First-principles data

NdNiC₂ (#38) was studied in r2SCAN meta-GGA, where its E_f equals -0.36 eV/atom.
Within r2SCAN meta-GGA, BPSe₄ (#82) is found to have a mean polar LO phonon energy of 42 meV.